Computed values

* Sn-doped MgZnO<sub>2</sub> (Pmc2₁) with 3.12% of the Mg sites replaced by Sn (6.6×10²⁰ cm⁻³), non-SOC calculation, ordered alloy host at its undoped r2SCAN lattice constants, periodic neutral impurity array: r2SCAN (remark: not checked against measurements) computed band center of the lowest impurity band in the band gap, measured from the valence band maximum 0.09 eV, computed lower edge of the lowest in-gap impurity band relative to the VBM 0.05 eV, computed upper edge of the lowest in-gap impurity band above the VBM 0.13 eV, filling fraction of the lowest-lying in-gap impurity band 100 %, Sn site-projected fraction of the lowest impurity band in the gap 0.0 %, Sn-neighbor share of the lowest in-gap impurity band 17 %
* 2H-WS2 (P63/mmc) with Ru on 4.17% of the W sites (7.7×10²⁰ cm⁻³), bulk layered crystal, periodic array of neutral dopants, at the undoped r2SCAN+rVV10 lattice, site symmetry mm2, no spin-orbit coupling: LAK on r2SCAN+rVV10 geometries (remark: not checked against measurements; another form is close in energy, and other methods may prefer it; the valence band edge is ill-defined) computed band center of the lowest impurity band in the band gap, measured from the valence band maximum 0.24 eV, computed lower edge of the lowest in-gap impurity band relative to the VBM 0.18 eV, computed upper edge of the lowest in-gap impurity band above the VBM 0.29 eV, filling fraction of the lowest-lying in-gap impurity band 100 %, Ru site-projected fraction of the lowest impurity band in the gap 21 %, Ru-neighbor share of the lowest in-gap impurity band 12 %